Simulation summary

According to r2SCAN meta-GGA, La5IrGe2N [Cmc21] has a worst-axis ρ0λ of 86.4 ×10⁻¹⁶ Ω m² and a transport spin polarization Pt of 10 %.